Compound; System; Method; Theoretical energy band gap [eV]
B2 RuHf (110) surface; 13.6 Å thin film; DFT-PBEsol; 0.00